{"compound": "wurtzite ZnO", "space_group": "P63mc", "system": "Pt on Zn's site, charge +2, spin 1, about C3v symmetry, nucleus: Zn with 4 O at 1.92 to 2.07 Å, 3.04 Å from the atom with the most spin, mean of 3 alike", "method": "HSE06", "remark": "the ground state is unsure", "eQV_zz/h (⁶⁷Zn) [MHz]": 30.4, "EFG asymmetry (V_xx − V_yy)/V_zz": 0.30, "Voronoi spin population of the atom [electrons]": -0.001, "spin-up minus spin-down s occupation in the atom's PAW sphere [electrons]": -0.001, "site-projected net spin of p character (PAW sphere) [electrons]": -0.002, "integrated d spin density inside the atomic PAW sphere [electrons]": 0.001}